First-principles data

We ran r2SCAN with semicore states on an O atom (bonded to 2 Ga and 1 Zn at 1.87 to 1.96 Å) in InGaZnO4 (amorphous) (quenched, defect-free, sample ID 8) (remark: such values missed their lab check; a learned potential made the glass) and found that its ¹⁷O QCC (C_Q) is 4.97 MHz.